Q: What does rSCAN give for Cs$_2$SrSn$_2$S$_4$(110) surface (space group C2/m) (7.9 Å slab) (remark: doubtful: it includes the strain energy of another functional's geometry)?
A: The surface energy per unit area is 0.2 J m-2.

Q: What does optB86b-vdW give for the (001) surface of ZrNiSi (space group I4/mmm) (12.9 Å film) (remark: doubtful: it includes the strain energy of another functional's geometry)?
A: The surface energy per unit area is 2.0 J m-2.